DFT results

r²SCAN on r²SCAN+rVV10 geometries predicts that a surface Mo atom (bonded to 10 Mo, and to 2 C of the adsorbate; 0.1 Å above the adsorbate-free surface's top heavy atom) beside intact adsorbed 1,3-dimethylimidazol-2-ylidene on clean Mo(110) (adsorbate coverage of 0.89 per nm²) has a Bader charge on Mo in the ground state of 0.23 e and a Mo Bader charge (core-hole state, incl. hole charge) of -0.23 e.